Pnma InSbS3(001) on R-3m NaLuS2(10-14)
functional: r2SCAN+rVV10
interface separation energy: 0.335 J m-2
minimum interfacial distance: 2.78 Å
potential step due to the interface dipole: 0.412 eV

hexagonal WSe₂(0001) covered by trigonal Sb₂Te(0001)
functional: r2SCAN+rVV10
remark: this method failed a lab check: work of separation
interface separation energy: 0.276 J m-2

R3c BiFeO3(11-20) on P-4m2 Ga2AsP(100) [zincblende (110)]
functional: r2SCAN+rVV10
interface separation energy: 1.48 J m-2
minimum interfacial distance: 1.87 Å
potential step due to the interface dipole: -0.264 eV

fcc Cu(100) covered by tetragonal FeNi(001), fit 2
functional: r2SCAN+rVV10
interface separation energy: 4.59 J m-2
minimum interfacial distance: 2.57 Å
contact potential Vc: 0.222 eV

cubic BaSnO₃(100) covered by lorándite TlAsS₂(001)
functional: r2SCAN+rVV10
interface separation energy: 1.04 J m-2
minimum interfacial distance: 1.89 Å
potential step due to the interface dipole: -0.272 eV

monoclinic Ni₃Sn₄(001) covered by TiSi₂(001) [Fddd]
functional: r2SCAN+rVV10
interface separation energy: 2.57 J m-2
minimum interfacial distance: 2.30 Å
contact potential Vc: -0.683 eV

Tl(0001) on LiF(001) (rock salt structure)
functional: r2SCAN+rVV10
remark: this method failed a lab check: a work of adhesion's change between two substrates
work of interfacial separation per unit area: 0.290 J m-2
work of adhesion Wad (at most 2γ_metal): 0.286 J m-2
θc: 113 °

corundum-type Mg₄Nb₂O₉(0001) covered by hexagonal Hf₂S(0001)
functional: r2SCAN+rVV10
remark: this method failed a lab check: work of separation
interface separation energy: 2.63 J m-2